formula	symmetry	case	theory	remark	result
atomic N adsorbed on bare RuAl(110)	-	coverage 1.00 per nm²	rev-vdW-DF2	-	length of the shortest adsorbate-to-surface N-Ru bond 1.86 Å
dissociative electron capture by gaseous WOBr4 to give WOBr3 + Br⁻	-	-	B2GP-PLYP-D3(BJ)//ωB97X-D3(BJ)	not checked against measurements	minimum energy thermochemically required for the reaction at 0 K -0.91 eV
decomposition of surface-bound ZnCl2 to surface-bound ZnCl and chlorine adatom on Ir(111)	-	-	r2SCAN+rVV10//rev-vdW-DF2	this method puts whole depositions too far uphill	reaction energy with each species adsorbed separately -0.12 eV
gas-phase reaction Fe(C2H4)(CO)4 → Fe(C2H4)(CO)3 + CO	-	-	PBE0-D3(BJ)	this method missed its lab check; a ground state's spin is unsure	bond-breaking enthalpy at 298 K 142.6 kJ/mol; ΔS_rxn at 298 K and 1 bar 195 J/(mol K)
hcp Ru	P63/mmc, No. 194	V_Ru–Mn_Ru complex, at the energy minimum of the migration path	DFT (r2SCAN)	a rival form or path lies close; the same calculation in PBEsol missed its lab check	relaxation volume ΔV_rel -4.0 Å³
Ga2O3 in the amorphous phase	-	Ga atom (neighbours O at 1.89, 1.90, 1.94, 1.95 and 1.95 Å; nearest metal Ga at 2.89 Å; 4.93 Å from the defect) at an O vacancy (charge +1; the missing O was bonded to 3 Ga; nearest metals Ga at 1.8 Å, Ga at 1.9 Å, Ga at 2.2 Å, Ga at 3.4 Å and Ga at 3.5 Å)	DFT (r2SCAN)	not checked against measurements; a learned potential made the glass; this method's Ga and In couplings were 30 to 70% too small in two measured radicals; the isotropic part lacks core polarization; this form is never the stable one in HSE06	a_iso for ⁶⁹Ga 49.2 MHz; ⁶⁹Ga hyperfine tensor eigenvalue closest to zero 46.9 MHz; intermediate-magnitude ⁶⁹Ga A-tensor principal component 47.2 MHz; largest-magnitude principal component of the gallium-69 hyperfine interaction 53.6 MHz
aqueous reaction Si(NH2)3-NHSiF3 + HF2⁻ (Si–N scission, SiN_x cluster model)	-	microsolvated by 3 extra waters, 1 mol/L etchant, associative route	LC-ωPBE-D3(BJ)/SMD//B3LYP-D4	this method missed its lab check; probably overstates the barrier, as another protonated group would leave first; ωB97M-V's Si-N barriers are far below those from measured etch rates	maximum Gibbs energy rise from the reactants or any minimum to a later transition state at 25 °C 75.5 kJ/mol; base-10 logarithm of the per-bond Eyring rate in s⁻¹ at 25 °C and an etchant concentration of 1 mol L⁻¹ -0.4
a-HfO2-coated a-SiO2	-	O atom (bonded to 3 Hf at 2.04 to 2.16 Å; 1.8 Å from the defect's centre; 3.4 Å into the amorphous HfO2 from the interface) at an O vacancy (charge +2; 2.7 Å into the amorphous HfO2 from the interface) in a stack	PBEsol ΔSCF on HSE06 geometries	atoms' shifts narrowly missed their lab check; one small model of the interface; includes a wider rearrangement of the stack	O 1s binding energy shift with respect to the same atom without the defect 0.75 eV; contribution of initial-state effects to the oxygen 1s XPS shift compared with the same atom without the defect 0.87 eV; final-state contribution to the O 1s core-level shift relative to the same atom without the defect -0.12 eV
bare W(110) surface	-	reaction Ru(tmm)(CO)3 → C7H5O3Ru* + H* (by C-H scission; Ru(tmm)(CO)3 = tricarbonyl(trimethylenemethane)ruthenium) at a full inhibitor layer of ethanol (bound by EtOH → C2H5O* + ½ H2; 6.7 per nm²), less one molecule per cell,, 1.48 nm² of surface per supercell	r2SCAN+rVV10	not checked against measurements; other bonds change too; the inhibitors move aside, over an unknown barrier; the reference layer relaxed to a lower form	transition-state energy referenced to the reactants at infinite separation 0.30 eV; barrier height measured from the adsorbed state 0.71 eV; E_TS(inhibited) − E_TS(uninhibited), each at its best site 6.07 eV; adsorbed-product state energy with respect to the isolated reactants -0.21 eV
amorphous indium gallium zinc oxide with an atomic ratio of In:Ga:Zn = 3:1:2	-	O atom (bonded to 1 In, 1 Ga and 1 Zn at 1.80 to 2.04 Å), melt-quench model no. 7, without defects	DFT (r2SCAN)	such values missed their lab check; a learned potential made the glass	¹⁷O quadrupole coupling constant (C_Q) 5.50 MHz; EFG tensor asymmetry 0.25
the aqueous cleavage of the Si-H bond of SiH(GeH3)F-H (a cluster model of SiGe) by OH⁻	-	3 further explicit waters, etchant at 1 mol/L, associative path	LC-ωPBE-D3(BJ)/SMD//B3LYP-D4	this method missed its lab check; the change with temperature is unreliable; rough, as its top isn't a saddle	base-10 logarithm of the per-bond Eyring rate in s⁻¹ at 80 °C and an etchant concentration of 1 mol L⁻¹ 4.4
amorphous indium gallium zinc oxide with an atomic ratio of In:Ga:Zn = 1:1:2	-	Ga atom (neighbours O at 1.81, 1.85, 1.88 and 1.94 Å; nearest metal Zn at 2.82 Å; 2.52 Å from the defect) at interstitial H (charge 0; as H on metal; nearest metals Zn at 1.8 Å, Zn at 1.8 Å, Ga at 2.5 Å, Zn at 2.9 Å and Zn at 3.0 Å)	LAK on r2SCAN geometries	a learned potential made the glass; the structure isn't a minimum in HSE06; this form is never the stable one in HSE06	s-orbital spin population in the atom's PAW sphere -0.003 electrons; p-electron spin moment of the atom within its PAW sphere -0.005 electrons; l = 2 spin population in the atom's PAW augmentation sphere -0.001 electrons